The (010) surface of KLaAl8 in C2/m (4.4 Å film) was studied in DFT (PBE), where its mean distance to the nearest neighbour equals 2.799 Å, its distance between the film's outermost nuclei equals 3.570 Å and its shortest distance between two atoms equals 2.623 Å.
A (110)-oriented slab of InAgYNa (about 8 Å thick, with Tl for the outermost In) was studied in DFT (PBE), where its mean distance to the nearest neighbour equals 3.114 Å, its height between the outermost atoms equals 5.690 Å and its distance from a replaced site to the nearest atom of the rest of the film equals 3.230 Å.
Within DFT (PBEsol), a (11-20)-oriented AlInN<sub>2</sub> surface in P3m1 (8.3 Å film) is found to have a mean distance to the nearest neighbour of 1.918 Å, a distance between the film's outermost nuclei of 6.987 Å and a shortest distance between two atoms of 1.809 Å.
a (11-20)-oriented Hg<sub>2</sub>SeTe surface in P3m1 (6.6 Å film) was studied in DFT-LDA, where its mean distance to the nearest neighbour equals 2.624 Å, its distance between the film's outermost nuclei equals 4.923 Å and its shortest distance between two atoms equals 2.564 Å.
a (11-20)-oriented SiC<sub>3</sub> surface in R3m (4.2 Å film) was studied in DFT (PBEsol), where its mean distance to the nearest neighbour equals 1.553 Å, its distance between the film's outermost nuclei equals 3.144 Å and its shortest distance between two atoms equals 1.423 Å.
Within DFT (PBE), a (10-11)-oriented slab of sodium niobate (NaNbO<sub>3</sub>) (about 9 Å thick, with S for the outermost O) is found to have a mean distance to the nearest neighbour of 2.026 Å, a height between the outermost atoms of 9.506 Å and a distance from a replaced site to the nearest atom of the rest of the film of 2.264 Å.
Within DFT (PBEsol), a (010)-oriented Sr<sub>2</sub>CN<sub>2</sub>Cl<sub>2</sub> surface in C2/m (8.5 Å film) is found to have a mean distance to the nearest neighbour of 2.068 Å, a distance between the film's outermost nuclei of 6.641 Å and a shortest distance between two atoms of 1.235 Å.
Within DFT (PBE), a (100)-oriented PdTiSi<sub>2</sub> surface in Pmn2<sub>1</sub> (5.9 Å film) is found to have a mean distance to the nearest neighbour of 2.509 Å, a distance between the film's outermost nuclei of 4.170 Å and a shortest distance between two atoms of 2.460 Å.